[r2SCAN+rVV10] adsorption system of WOCl4 on hydroxylated ZrO2(-111) (monoclinic phase), 4.5 bridging OH nm^-2, non-dissociative adsorption, θ = 0.75 nm⁻² (remark: a bond of the surface opens): shortest bond from adsorbate Cl to surface Zr = 2.66 Å, shortest bond from adsorbate W to surface O = 2.05 Å, shortest H···O hydrogen-bond distance (surface O-H donor) = 1.82 Å, largest change in d(W–Cl) from the free to the adsorbed molecule = 0.297 Å, largest change in d(W–O) from the free to the adsorbed molecule = 0.029 Å
[vdW-DF2] adsorbed HCl on clean ZrN(100), coverage 0.73 per nm², reacted: split into Cl (on Zr) and H (on Zr), 1 Cl-H bond opened: shortest bond from adsorbate Cl to surface Zr = 2.51 Å